1. Pd2AgB (R3m): DFT (PBEsol) θD from elastic constants 255.9 K